According to r2SCAN+rVV10, C<sub>26</sub>H<sub>26</sub>Cd<sub>2</sub>N<sub>4</sub>O<sub>10</sub> (P-1) has a bulk over shear modulus of 2.46, a longitudinal sound speed of 3.65 km/s, a transverse sound speed of 1.87 km/s, a mean sound speed of 2.10 km/s, a Debye temperature of 294 K and a minimum lattice thermal conductivity of 0.91 W/(m K).

At the DFT (r2SCAN) level, anhydrous carnotite (KUVO<sub>6</sub>) shows a field gradient Vzz (V) of -1.26 ×10²¹ V/m², a field gradient's asymmetry (V) of 0.57, a quadrupole coupling size (V) of 1.59 MHz and a highest NQR line (V) of 0.329 MHz.

According to DFT (r2SCAN), K2Sc2NpO6 (C2/m) has an energy above hull of 56 meV/atom, a cohesive energy of 5.98 eV/atom, a density of 4.71 g/cm³ and a formation energy with spin-orbit coupling of -3.150 eV/atom.

According to DFT (r2SCAN), tricopper germanide (Cu<sub>3</sub>Ge) (I4/mmm) has a field gradient Vzz (Ge) of 1.53 ×10²¹ V/m², a field gradient's asymmetry (Ge) of 0.00, a quadrupole coupling size (Ge) of 7.23 MHz and a highest NQR line (Ge) of 1.20 MHz.

According to r2SCAN+rVV10, CsK<sub>2</sub>AgO (P4/mmm) has a volume of 32 Å³/atom.

At the DFT (r2SCAN) level, C<sub>6</sub>H<sub>4</sub>B<sub>2</sub>Cl<sub>6</sub>N<sub>2</sub>Se (C2/c) shows a r2SCAN gap without the coupling of 1.98 eV.

At the r2SCAN+rVV10 level, C<sub>14</sub>H<sub>13</sub>NO<sub>3</sub>S (P-1) shows an electrons per atom (filled shells, C 2p) of 2.8, a band centre from the valence band top (filled shells, C 2p) of -4.35 eV, an electrons per atom (filled shells, H 1s) of 0.7, a band centre from the valence band top (filled shells, H 1s) of -5.40 eV, an electrons per atom (filled shells, O 2p) of 4.7 and a band centre from the valence band top (filled shells, O 2p) of -3.35 eV.

According to DFT (r2SCAN), Cs<sub>2</sub>MgF<sub>4</sub> (I4/mmm) has a distance to the next valence band of 0.00 eV.

At the DFT (r2SCAN) level, RbBaF6 (Pm-3) shows a mean Bader basin volume (Rb) of 24.6 Å³, a mean Bader basin volume (Ba) of 21.7 Å³ and a mean Bader basin volume (F) of 14.8 Å³.

According to DFT (r2SCAN), La<sub>5</sub>Co<sub>2</sub>Cu<sub>2</sub> (Ima2) has a Neel temperature of 19 K, a mean field temperature of 44 K, a Curie Weiss temperature of 20 K and a magnon bandwidth of 98 meV.

According to DFT (r2SCAN), Sc<sub>3</sub>Ni<sub>2</sub>In<sub>3</sub> (P-62m) has a states at the Fermi level of 0.55 per eV per atom.

At the DFT (r2SCAN) level, Na<sub>3</sub>PtGa<sub>3</sub>O<sub>8</sub> (R-3m) shows an electron density of states mass of 2.0 m_e, an effective density of conduction states at 300 K of 7.3e+19 per cm³, a distance to the next conduction band of 0.84 eV, a hole mass of 6.7 m_e, a hole density of states mass of 15 m_e and an effective density of valence states at 300 K of 1.4e+21 per cm³.